| Crystal | Space group | System | Method | Theoretical bandgap energy [eV] | measured |
|---|---|---|---|---|---|
| K2PbMo2O8 | R-3m | - | GW (G0W0@r²SCAN) | 5.56 | - |
| (110)-oriented TiVMoPt surface | F-43m, cubic | 8.7 Å thick layer | MS0 | 0.00 | - |
| Ag2GeTe3 | Cmc2_1, orthorhombic | - | HISS | 1.01 | Ag2GeTe3 (phase not stated): band gap 0.25 eV (electrical) |
| YRh2Ga2 | P4/nmm | - | r²SCAN+SOC | 0.00 | - |
| SrCaAg4Al4 | Imma | - | HISS | 0.00 | - |
| BeZn2Te3 | - | (100)-oriented film, approximately 8 Å thick, {110} in cubic notation, with sulfur replacing the outermost tellurium | HSE06 hybrid DFT | 2.37 | - |
| Au5Ag2In3 | C2/c, monoclinic | - | HSE06 hybrid DFT | 0.00 | - |
| Fe3Co2Pt4Ni | Pmm2, orthorhombic | - | HSE12s | 0.00 | - |
| HfMn2P2 | - | (100)-oriented film, ~8 Å thick, indexed on the ordered crystal's axes, outermost Mn replaced by Re | PBEsol+DMFT | 0.00 | - |
| (110)-oriented Pb4GeTe5 surface | I4, tetragonal | 7.1 Å thick layer | HSEsol | 1.63 | - |
| (110)-oriented Ta4Mn surface | I4/m, tetragonal | 15.3 Å thick layer | HSE06 hybrid DFT | 0.00 | - |
| Mg3In2Ga | - | (010)-oriented film, approximately 14 Å in thickness, {110}-oriented in the parent tetragonal frame, germanium in place of the outermost gallium | TM | 0.00 | - |
| (110)-oriented MgAu2Sn surface | Fm-3m, cubic | 4.8 Å thick layer | MVS | 0.00 | - |
| (101)-oriented La2Sc4Ge3O2 surface | I4/mmm, tetragonal | 12.6 Å thick layer | HSE06 hybrid DFT | 0.00 | - |
| BaSrCa4P4 | C2/m, monoclinic | - | LMBJ | 2.27 | - |
| Ba2La4As3N2 | I4/mmm, tetragonal | - | r²SCAN+SOC | 0.00 | - |
| Fe2Si8As3P5 | P1 | - | HSE12 | 1.98 | - |
| MnSn | P6/mmm | - | PBEsol+DMFT | 0.00 | - |
| (10-10)-oriented Nb2IrCo3 surface | P6_3/mmc, hexagonal | 12.3 Å thick layer | HSE12s | 0.00 | - |
| Sc4SiGeO10 | I-4m2, tetragonal | - | r²SCANh | 4.26 | - |
| (100)-oriented Mg3PdCu surface | Cmcm, orthorhombic | 8.9 Å thick layer | GGA-PBEsol | 0.00 | - |
| ZnCd3Hg2O6 | Cm, monoclinic | - | HSE06 hybrid DFT | 1.47 | - |
| (110)-oriented pyrite-type PbO2 surface | - | 5.7 Å thick layer | HSE06 hybrid DFT | 0.95 | bulk PbO2 (β, P42/mnm): optical gap 1.7 eV |
| Mg6Si2N | Fm-3m, cubic | - | HSE06 hybrid DFT | 0.00 | - |
| (110)-oriented MgYAuCu surface | F-43m, cubic | 7.1 Å thick layer | GGA-PBEsol | 0.00 | - |
| (10-10)-oriented Sc2ZrN3 surface | P-3m1, trigonal | 5.5 Å thick layer | GGA-PBEsol | 0.00 | - |
| (100)-oriented AgIBr2 surface | C2/m, monoclinic | 3.7 Å thick layer | DFT-LDA | 0.79 | - |
| AuGaS2 | Cc | (010) surface, 16.8 Å film | DFT-LDA | 1.53 | - |
| (110)-oriented KNaPdSe2 surface | Cmc2_1, orthorhombic | 14.3 Å thick layer | HSE06 hybrid DFT | 0.16 | - |
| Ag3PSe4 | Pmn2_1, orthorhombic | - | GW (G0W0@r²SCAN) | 1.38 | - |
| Y3Au2Al | P4/mmm, tetragonal | - | vdW-DF | 0.00 | - |
| SrSiAs2 | - | (110)-oriented film, ~10 Å thick, indexed on the ordered crystal's axes, outermost As replaced by P | r2SCAN meta-GGA | 1.41 | - |